First-principles data

crystal	symmetry	system	method	remark	result	measured
HfZr3Ti2N6	Cm, no. 8	+1% biaxial strain in the (001) plane	PET-OMat-S (machine-learned potential)	-	strain energy 3.166 meV per atom; ⟨σ∥⟩ (tension positive) 4.473 GPa	-
GeSc2Se2Te2	Imm2, no. 44	-2.4% uniaxial strain along [001]	PBE	-	cell volume per atom 26.2 Å³/atom	-
CdMgPt4	P-6	-	SevenNet-0 (machine-learned potential)	-	Hill-averaged shear modulus GH 29.97 GPa; E_Hill 84.53 GPa; elastic tensor component C11 190.9 GPa; elastic tensor component C12 127.4 GPa; elastic tensor component C13 138.0 GPa; elastic tensor component C33 234.1 GPa	-
Al2NP	R3m, no. 160	-	PBE+D3(BJ)	-	lowest zone-center optical phonon frequency (negative if imaginary) 150.0 cm^-1	-
ZnCdTe2	P4/mmm, no. 123	-	PW91	-	DOS near EF (about ±0.2 eV) 0.494 states/eV per atom; mean magnitude of the group velocity on the Fermi surface 5.062 10⁵ m/s	-
Cu6InBi	Pmm2, no. 25	+1.2% biaxial strain in the (001) plane	PBE	-	DOS near EF (about ±0.2 eV) 0.299 states/eV per atom; strain energy 1.354 meV per atom; ⟨σ∥⟩ (tension positive) 1.272 GPa	-
Ag2NiSn	F-43m	-1% uniaxial strain along [001]	WC	-	DOS near EF (about ±0.2 eV) 0.441 states/eV per atom; mean magnitude of the group velocity on the Fermi surface 7.577 10⁵ m/s; strain energy 0.121 meV per atom; applied uniaxial stress (σ > 0 for tension) -0.113 GPa	-
Li2TaSbO6	R3, no. 146	-	TPSS	-	electron effective mass m* 0.68 mₑ	-
WMoS3Te	P3m1, no. 156	+1.6% biaxial strain in the (0001) plane, other dimensions held	optB88-vdW	-	theoretical energy band gap 0.15 eV	-
AlB2N3	Cmcm, no. 63	-	rev-vdW-DF2	-	length of lattice vector a 2.677 Å; lattice constant b 14.38 Å; lattice parameter c 6.529 Å; ρ_calc 2.396 g/cm³; avg. NN distance rNN 1.492 Å	-
GeSi5	P3m1, no. 156	-	PBEsol	-	K0 90 GPa	-
PtPdAu2	P2/m, no. 10	+0.75% uniaxial strain along [100]	LDA	-	theoretical energy band gap 0.00 eV	-
CuNi	P-6m2, no. 187	at 2.5 GPa	MACE-MPA-0 (machine-learned potential)	-	cell volume per atom 11.2 Å³/atom	-
Mn2CoNi	Pmmm, no. 47	+2% biaxial strain in the (001) plane	PBEsol	-	cell volume per atom 11.0 Å³/atom	-
Ta4VC5	R-3m, no. 166	-1% biaxial strain in the (0001) plane	PBE	-	theoretical energy band gap 0.00 eV	-
Cd3B2Sn3C2	P-6m2	-	SCAN	doubtful	DOS near EF (about ±0.2 eV) 0.219 states/eV per atom	-
Mg6N2PSb	P4/mmm, no. 123	-	mBJ	-	theoretical energy band gap 1.88 eV	-
MnP-type PdSn	-	-	RPBE	-	theoretical energy band gap 0.00 eV	band gap = 0 eV (B31, a metal, no gap)
SnSiO4	Cmmm, no. 65	+2.4% biaxial strain in the (001) plane, other dimensions held	PET-OMAD-S (machine-learned potential)	without LO-TO splitting	highest phonon wavenumber at q = 0 (without LO–TO splitting) 760 cm^-1	-
AgCuPtSn	F-43m, no. 216	-	PBE	-	formation energy per atom -0.11 eV/atom	-
CdTe	P63/mmc, no. 194	at 1 GPa	r2SCAN	-	DOS near EF (about ±0.2 eV) 0.154 states/eV per atom; mean magnitude of the group velocity on the Fermi surface 4.572 10⁵ m/s	-
In3AlN4	Pm, no. 6	-	r2SCAN	-	average distance from the N site to its 4 nearest neighbors 2.101 Å	-
Ho2Mn12Sb3P4	P-6	-	PBE	4f levels left out	theoretical E_CBM − E_VBM over the mesh k-points only (may exceed the true Eg, taken as 0 if below 0.1 eV) 0.00 eV	-
Ba3RhVO7	I4mm	-	optB88-vdW	-	net magnetization 0.00 μ_B/atom	-